Simulation summary

amorphous InGaZnO4 (cooled at 3 K/ps), O atom (bonded to 1 Ga and 2 Zn; 2.78 Å from the defect) at an O vacancy (charge +2; the missing O was bonded to 1 Ga and 2 Zn; nearest metals Zn at 2.2 Å, Ga at 2.7 Å, Zn at 2.8 Å, Zn at 3.0 Å and Ga at 3.5 Å) / LAK on r²SCAN geometries (remark: such values missed their lab check; a learned potential made the glass; includes a lasting rearrangement of the glass) / ¹⁷O quadrupolar coupling constant C_Q: 4.22 MHz
amorphous 2:1:2 indium-gallium-zinc oxide, O atom (bonded to 2 In and 1 Ga; 3.95 Å from the defect) at an O vacancy holding two H (charge +2; as one H on metal and a hydroxyl; the missing O was bonded to 1 In, 1 Ga and 1 Zn; nearest metals Ga at 1.7 Å, In at 2.3 Å, Zn at 2.4 Å, In at 3.3 Å and Zn at 3.4 Å) / LAK on r²SCAN geometries (remark: such values missed their lab check; a learned potential made the glass) / ¹⁷O quadrupolar coupling constant C_Q: 5.29 MHz
amorphous 2:1:3 indium-gallium-zinc oxide, O atom (bonded to 1 In, 1 Ga and 1 Zn; 3.85 Å from the defect) at interstitial H (charge +1; as a hydroxyl; nearest metals Ga at 2.2 Å, Zn at 2.4 Å, Zn at 2.6 Å, Ga at 2.9 Å and In at 2.9 Å) / HSE06 on r²SCAN geometries (remark: such values missed their lab check; a learned potential made the glass) / ¹⁷O quadrupolar coupling constant C_Q: 6.37 MHz
amorphous In-Zn oxide (In:Zn = 1:3), O atom (bonded to 2 In and 2 Zn; 3.48 Å from the defect) at an O vacancy (charge +2; the missing O was bonded to 1 In and 2 Zn; nearest metals Zn at 2.2 Å, In at 2.2 Å, Zn at 2.2 Å, Zn at 2.5 Å and Zn at 2.8 Å) / LAK on r²SCAN geometries (remark: such values missed their lab check; a learned potential made the glass) / ¹⁷O quadrupolar coupling constant C_Q: 1.62 MHz
amorphous 10:1:1 indium-gallium-zinc oxide, O atom (bonded to 3 In; to 4 In without the defect; 3.29 Å from the defect) at an O vacancy (charge +2; the missing O was bonded to 2 In and 1 Zn; nearest metals In at 2.4 Å, Zn at 2.5 Å, In at 2.6 Å, In at 3.3 Å and In at 3.6 Å) / r2SCAN (remark: such values missed their lab check; a learned potential made the glass; the structure isn't a minimum in HSE06; includes a lasting rearrangement of the glass) / ¹⁷O quadrupolar coupling constant C_Q: 5.43 MHz / asymmetry η_Q of the quadrupole coupling tensor: 0.31
amorphous In-Ga-O with In:Ga = 2:1, O atom (bonded to 3 In and 1 Ga at 1.87 to 2.43 Å), defect-free, quenched sample 8 / HSE06 on r²SCAN geometries (remark: such values missed their lab check; a learned potential made the glass) / ¹⁷O quadrupolar coupling constant C_Q: -3.09 MHz
amorphous Ga-Zn-O with Ga:Zn = 1:2, O atom (bonded to 2 Ga and 1 Zn; to 2 Ga and 2 Zn without the defect; 2.97 Å from the defect) at an O vacancy (charge 0; the missing O was bonded to 3 Ga and 1 Zn; nearest metals Ga at 1.6 Å, Ga at 1.7 Å, Ga at 2.1 Å, Zn at 2.4 Å and Ga at 3.1 Å) / LAK on r²SCAN geometries (remark: such values missed their lab check; a learned potential made the glass) / ¹⁷O quadrupolar coupling constant C_Q: 4.73 MHz
Ga2O3 in the amorphous phase, O atom (of a hydroxyl; neighbours Ga at 1.92 Å (which has 5 O), Ga at 1.96 Å (3 O); H at 0.976 Å; 0.98 Å from the defect) at interstitial H (charge -1; as a hydroxyl; nearest metals Ga at 2.4 Å, Ga at 2.5 Å, Ga at 2.7 Å, Ga at 2.9 Å and Ga at 3.2 Å) / HSE06 on r²SCAN geometries (remark: such values missed their lab check; a learned potential made the glass; metals trap two of the electrons; includes a lasting rearrangement of the glass; the sign means little, as η is near 1) / ¹⁷O quadrupolar coupling constant C_Q: 6.40 MHz / asymmetry η_Q of the quadrupole coupling tensor: 0.83
amorphous Ga-Zn oxide (Ga:Zn = 1:5), O atom (bonded to 2 Ga and 1 Zn at 1.84 to 1.95 Å), defect-free, quenched sample 7 / HSE06 on r²SCAN geometries (remark: such values missed their lab check; a learned potential made the glass; the sign means little, as η is near 1) / ¹⁷O quadrupolar coupling constant C_Q: 5.07 MHz
amorphous 1:1:2 indium-gallium-zinc oxide, O atom (bonded to 1 In, 1 Ga and 2 Zn at 1.84 to 2.26 Å), defect-free, quenched sample 8 / r2SCAN (remark: such values missed their lab check; a learned potential made the glass) / ¹⁷O quadrupolar coupling constant C_Q: -1.63 MHz / asymmetry η_Q of the quadrupole coupling tensor: 0.76
amorphous In-Zn oxide (In:Zn = 5:1), O atom (bonded to 3 In and 1 Zn; 3.55 Å from the defect) at an O vacancy (charge 0; the missing O was bonded to 3 In; nearest metals In at 1.6 Å, In at 1.7 Å, In at 2.0 Å and In at 3.8 Å) / r2SCAN (remark: such values missed their lab check; a learned potential made the glass; the sign means little, as η is near 1) / ¹⁷O quadrupolar coupling constant C_Q: -3.16 MHz / asymmetry η_Q of the quadrupole coupling tensor: 0.97
amorphous Ga-Zn-O with Ga:Zn = 5:1, O atom (bonded to 3 Ga and 1 Zn; 3.34 Å from the defect) at an O vacancy holding one H (charge +1; as H on metal; the missing O was bonded to 3 Ga; nearest metals Ga at 1.8 Å, Ga at 1.8 Å, Ga at 2.0 Å, Zn at 2.9 Å and Ga at 3.0 Å) / HSE06 on r²SCAN geometries (remark: such values missed their lab check; a learned potential made the glass) / ¹⁷O quadrupolar coupling constant C_Q: 2.69 MHz
amorphous In-Ga oxide (In:Ga = 1:1), O atom (bonded to 4 In; 2.79 Å from the defect) at interstitial H (charge +1; as a hydroxyl; nearest metals Ga at 2.4 Å, Ga at 2.7 Å, In at 2.8 Å, In at 2.8 Å and In at 2.8 Å) / HSE06 on r²SCAN geometries (remark: such values missed their lab check; a learned potential made the glass) / ¹⁷O quadrupolar coupling constant C_Q: 1.33 MHz
amorphous Ga-Zn oxide (Ga:Zn = 2:1), O atom (bonded to 2 Ga and 1 Zn at 1.80 to 2.12 Å), defect-free, quenched sample 3 / r2SCAN (remark: such values missed their lab check; a learned potential made the glass) / ¹⁷O quadrupolar coupling constant C_Q: 3.38 MHz / asymmetry η_Q of the quadrupole coupling tensor: 0.71
amorphous 1:4:1 indium-gallium-zinc oxide, O atom (bonded to 3 Ga; 3.78 Å from the defect) at an O vacancy holding one H (charge +1; as H on metal; the missing O was bonded to 1 In and 3 Ga; nearest metals Ga at 1.9 Å, Ga at 2.1 Å, Ga at 2.5 Å, In at 2.5 Å and Ga at 3.2 Å) / LAK on r²SCAN geometries (remark: such values missed their lab check; a learned potential made the glass) / ¹⁷O quadrupolar coupling constant C_Q: 4.29 MHz
amorphous In-Ga-O with In:Ga = 3:1, O atom (bonded to 2 In and 1 Ga at 1.82 to 2.11 Å), defect-free, quenched sample 7 / r2SCAN (remark: such values missed their lab check; a learned potential made the glass) / ¹⁷O quadrupolar coupling constant C_Q: 5.44 MHz / asymmetry η_Q of the quadrupole coupling tensor: 0.32
amorphous In-Ga-Zn oxide (In:Ga:Zn = 1:3:6), O atom (bonded to 1 Ga and 2 Zn; to 1 Ga and 3 Zn without the defect; 2.49 Å from the defect) at an O vacancy (charge +2; the missing O was bonded to 1 In, 1 Ga and 2 Zn; nearest metals Ga at 2.2 Å, Zn at 2.2 Å, Zn at 2.3 Å, In at 2.5 Å and Zn at 2.9 Å) / LAK on r²SCAN geometries (remark: such values missed their lab check; a learned potential made the glass) / ¹⁷O quadrupolar coupling constant C_Q: 3.83 MHz
amorphous 4:1:1 indium-gallium-zinc oxide, O atom (bonded to 2 In and 1 Ga; 3.01 Å from the defect) at an O vacancy with one H 4.0 Å away (charge -1; as H on metal; the missing O was bonded to 4 In; the metals nearest to the vacant site are In at 1.7 Å, In at 1.9 Å, In at 2.0 Å, Zn at 3.7 Å and Ga at 3.8 Å) / HSE06 on r²SCAN geometries (remark: such values missed their lab check; a learned potential made the glass; metals trap two of the electrons, and in HSE06 such forms are almost never as stable as charge +1) / ¹⁷O quadrupolar coupling constant C_Q: 5.42 MHz
amorphous In-Zn-O with In:Zn = 1:5, O atom (bonded to 4 Zn; 3.88 Å from the defect) at two interstitial H from a split H2 (charge 0; as one H on metal and a hydroxyl; the metals nearest to either H are Zn at 1.6 Å, Zn at 2.4 Å, Zn at 2.5 Å, In at 2.6 Å and In at 2.7 Å) / HSE06 on r²SCAN geometries (remark: such values missed their lab check; a learned potential made the glass; includes a lasting rearrangement of the glass) / ¹⁷O quadrupolar coupling constant C_Q: 2.31 MHz
amorphous In-Ga-Zn oxide (In:Ga:Zn = 1:3:2), O atom (bonded to 1 In, 1 Ga and 1 Zn at 1.84 to 2.15 Å), defect-free, quenched sample 6 / r2SCAN (remark: such values missed their lab check; a learned potential made the glass) / ¹⁷O quadrupolar coupling constant C_Q: 3.95 MHz / asymmetry η_Q of the quadrupole coupling tensor: 0.64
amorphous Ga-Zn-O with Ga:Zn = 1:1, O atom (bonded to 3 Ga at 1.83 to 1.93 Å), defect-free, quenched sample 7 / HSE06 on r²SCAN geometries (remark: such values missed their lab check; a learned potential made the glass) / ¹⁷O quadrupolar coupling constant C_Q: 5.93 MHz
amorphous 2:1:1 indium-gallium-zinc oxide, O atom (bonded to 2 In and 1 Zn; 3.25 Å from the defect) at interstitial H (charge -1; as a hydroxyl; nearest metals Zn at 2.4 Å, Zn at 2.4 Å, Ga at 2.8 Å, In at 2.9 Å and Ga at 3.0 Å) / HSE06 on r²SCAN geometries (remark: such values missed their lab check; a learned potential made the glass; it may ionize in a larger cell; metals trap two of the electrons, and in HSE06 such forms are almost never as stable as charge +1) / ¹⁷O quadrupolar coupling constant C_Q: 5.15 MHz
amorphous In-Ga oxide (In:Ga = 1:2), O atom (bonded to 1 In and 2 Ga; 3.55 Å from the defect) at interstitial H (charge -1; as H on metal; nearest metals Ga at 1.5 Å, Ga at 2.5 Å, Ga at 3.0 Å, Ga at 3.1 Å and Ga at 3.3 Å) / HSE06 on r²SCAN geometries (remark: such values missed their lab check; a learned potential made the glass; usually not the lowest form at this charge) / ¹⁷O quadrupolar coupling constant C_Q: 5.91 MHz
amorphous In-Ga-Zn oxide (In:Ga:Zn = 3:2:1), O atom (bonded to 2 In and 1 Ga; to 2 In and 2 Ga without the defect; 2.69 Å from the defect) at an O vacancy holding one H (charge -1; as H on metal; the missing O was bonded to 1 In, 1 Ga and 1 Zn; nearest metals Zn at 1.9 Å, Ga at 1.9 Å, In at 2.2 Å, Ga at 3.2 Å and In at 3.7 Å) / LAK on r²SCAN geometries (remark: such values missed their lab check; a learned potential made the glass; metals trap two of the electrons, and in HSE06 such forms are almost never as stable as charge +1) / ¹⁷O quadrupolar coupling constant C_Q: -3.51 MHz